{"formula": "KNaSeO4", "sg": "I-4", "xc": "r2SCAN shifted to the HSE06 gap", "refractive index at 589 nm (across c)": 1.49, "refractive index at 589 nm (along c)": 1.48}
{"formula": "Ca2Fe(PO4)2·4H2O", "sg": "P-1", "xc": "r2SCAN+U shifted to the HSE06 gap", "refractive index at 589 nm (at 19° from a)": 1.63, "refractive index at 589 nm (at 28° from c)": 1.65, "refractive index at 589 nm (at 21° from b)": 1.67}
{"formula": "PdPaI6", "sg": "C2/m", "xc": "r2SCAN+rVV10 shifted to the HSE06 gap", "refractive index at 589 nm (along c)": 0.33, "refractive index at 589 nm (along b)": 2.60, "refractive index at 589 nm (perpendicular to the bc plane)": 2.87}
{"formula": "tetragonal La2SrTe4", "sg": "No. 122", "xc": "r2SCAN shifted to the HSE06 gap + SOC", "refractive index at 589 nm (across c)": 3.70, "refractive index at 589 nm (along c)": 3.68}
{"formula": "hexagonal AgLuO2", "sg": "No. 194", "xc": "r2SCAN shifted to the HSE06 gap", "refractive index at 589 nm (across c)": 2.20, "refractive index at 589 nm (along c)": 2.11}
{"formula": "monoclinic Sc2BiTl3Se6", "sg": "No. 12", "xc": "r2SCAN+rVV10 shifted to the HSE06 gap", "refractive index at 589 nm (along b)": 3.83, "refractive index at 589 nm (at 42° from a)": 3.91, "refractive index at 589 nm (at 25° from c)": 4.02}
{"formula": "monoclinic NpKCsS3", "sg": "No. 15", "xc": "r2SCAN+rVV10 shifted to the HSE06 gap", "refractive index at 589 nm (nearly perpendicular to the bc plane)": 1.97, "refractive index at 589 nm (along b)": 2.19, "refractive index at 589 nm (at 7° from c)": 2.56}
{"formula": "monoclinic ZnNaCsH4", "sg": "No. 11", "xc": "r2SCAN shifted to the HSE06 gap", "refractive index at 589 nm (at 4° from a)": 1.78, "refractive index at 589 nm (along b)": 1.80, "refractive index at 589 nm (nearly perpendicular to the ab plane)": 1.80}
{"formula": "monoclinic CH6N6O", "sg": "No. 14", "xc": "r2SCAN+rVV10 shifted to the HSE06 gap", "refractive index at 589 nm (nearly perpendicular to the ab plane)": 1.52, "refractive index at 589 nm (along b)": 1.80, "refractive index at 589 nm (at 3° from a)": 1.82}
{"formula": "monoclinic SbF5", "sg": "No. 15", "xc": "r2SCAN+rVV10 shifted to the HSE06 gap", "refractive index at 589 nm (along c)": 1.48, "refractive index at 589 nm (along b)": 1.50, "refractive index at 589 nm (perpendicular to the bc plane)": 1.51}
{"formula": "trigonal MnTlNaBr6", "sg": "No. 149", "xc": "r2SCAN+U+rVV10 shifted to the HSE06 gap", "refractive index at 589 nm (across c)": 2.55, "refractive index at 589 nm (along c)": 2.33}
{"formula": "Mg2Si5N8", "sg": "Cc", "xc": "r2SCAN shifted to the HSE06 gap", "refractive index at 589 nm (along b)": 1.95, "refractive index at 589 nm (at 36° from c)": 1.96, "refractive index at 589 nm (at 15° from a)": 1.97}
{"formula": "rhombohedral VLiNa2Br6", "sg": "No. 146", "xc": "r2SCAN+U+rVV10 shifted to the HSE06 gap", "refractive index at 589 nm (across c)": 1.98, "refractive index at 589 nm (along c)": 2.01}
{"formula": "triclinic C12H32O22Yb2", "sg": "No. 2", "xc": "r2SCAN+rVV10 shifted to the HSE06 gap", "refractive index at 589 nm (at 20° from a)": 1.51, "refractive index at 589 nm (at 41° from c)": 1.52, "refractive index at 589 nm (at 46° from b)": 1.54}
{"formula": "IrAsS4", "sg": "C2/m", "xc": "r2SCAN+rVV10 shifted to the HSE06 gap", "refractive index at 589 nm (nearly perpendicular to the bc plane)": 3.36, "refractive index at 589 nm (along b)": 4.49, "refractive index at 589 nm (at 7° from c)": 4.88}
{"formula": "monoclinic ZrInAuTe3", "sg": "No. 11", "xc": "r2SCAN+rVV10 shifted to the HSE06 gap", "refractive index at 589 nm (at 4° from c)": 4.11, "refractive index at 589 nm (along b)": 3.89, "refractive index at 589 nm (nearly perpendicular to the bc plane)": 4.41}